Computed values

Within DFT (PBEsol), WMo$_{2}$ (P$\bar{3}$m1) (+1.2% biaxial strain in the (0001) plane) is found to have a density of states within about 0.2 eV of the Fermi level of 0.572 states/eV per atom, a mean Fermi velocity of 7.358 10⁵ m/s, an energy relative to the unstrained cell of 5.894 meV/atom and a mean in-plane stress, positive in tension of 5.381 GPa.

HfSiN2 (P4/mmm) was studied in r²SCAN+rVV10, where its density of states within about 0.2 eV of the Fermi level equals 0.378 states/eV per atom and its mean Fermi velocity equals 7.713 10⁵ m/s.

Within DFT (r2SCAN), NiCu$_{5}$ (P4/mmm) is found to have a density of states within about 0.2 eV of the Fermi level of 0.429 states/eV per atom.

Within SCAN, ZrTaSi$_{2}$ (Pmmm) is found to have a density of states within about 0.2 eV of the Fermi level of 0.472 states/eV per atom and a mean Fermi velocity of 6.266 10⁵ m/s.

Within DFT (PBE), PbZr3C2Ge2 (Cmm2) is found to have a density of states within about 0.2 eV of the Fermi level of 0.594 states/eV per atom.

A sheet of Sr2CuO2I2 (-0.5% biaxial strain in its plane) was studied in PBE+D3(BJ) (remark: doubtful), where its density of states within about 0.2 eV of the Fermi level equals 0.132 states/eV per atom.

Within optB88-vdW, SnGe$_{7}$ (Amm2) (+2% uniaxial strain along [100]) is found to have a density of states within about 0.2 eV of the Fermi level of 0.058 states/eV per atom, an energy relative to the unstrained cell of 2.424 meV/atom and a uniaxial stress, positive in tension of 1.554 GPa.

Within DFT-LDA, Si$_{3}$C$_{2}$Ge (Imm2) (-0.8% uniaxial strain along [100]) is found to have a density of states within about 0.2 eV of the Fermi level of 0.137 states/eV per atom.

HgGeO3 (R32) was studied in WC (remark: doubtful), where its density of states within about 0.2 eV of the Fermi level equals 0.039 states/eV per atom.

Within DFT (PBEsol), Cu2AsBr (P3m1, no. 156) (uniaxial strain ε = -1.5% along [11-20]) is found to have a density of states within about 0.2 eV of the Fermi level of 0.325 states/eV per atom, a mean Fermi velocity of 5.386 10⁵ m/s, an energy relative to the unstrained cell of 0.281 meV/atom and a uniaxial stress, positive in tension of -0.290 GPa.

GaBC (P-6m2) was studied in DFT (r2SCAN), where its density of states within about 0.2 eV of the Fermi level equals 0.250 states/eV per atom and its mean Fermi velocity equals 7.870 10⁵ m/s.

HfPtSi$_{2}$ (Pmc2$_{1}$) (-3.6% biaxial strain in the (010) plane, other dimensions held) was studied in PBE+SOC, where its density of states within about 0.2 eV of the Fermi level equals 0.473 states/eV per atom.

Within LDA+SOC, CdI2-type palladium ditelluride (+1.12% shear strain between [1-100] and [0001]) is found to have a density of states within about 0.2 eV of the Fermi level of 0.499 states/eV per atom.

Nb2ZrO6 (Immm) (-2.25% biaxial strain in the (001) plane, other dimensions held) was studied in DFT (PBE), where its density of states within about 0.2 eV of the Fermi level equals 0.954 states/eV per atom and its mean in-plane stress, positive in tension equals -14.22 GPa.

Within DFT (PBEsol), AlB2-type molybdenum diboride (-3% biaxial strain in the (0001) plane, other dimensions held) is found to have a density of states within about 0.2 eV of the Fermi level of 0.451 states/eV per atom, a mean Fermi velocity of 6.954 10⁵ m/s, an energy relative to the unstrained cell of 40.22 meV/atom and a mean in-plane stress, positive in tension of -26.21 GPa.

Co$_{2}$NiCu (I4/mmm) was studied in DFT (PBE), where its density of states within about 0.2 eV of the Fermi level equals 1.183 states/eV per atom, its mean Fermi velocity equals 2.610 10⁵ m/s, its spin polarisation near the Fermi level equals -73.24 %, its largest spin moment on one atom equals 1.693 μB, its Drude plasma energy (mean over directions) equals 6.096 eV and its Drude plasma energy (in the basal plane) equals 6.109 eV.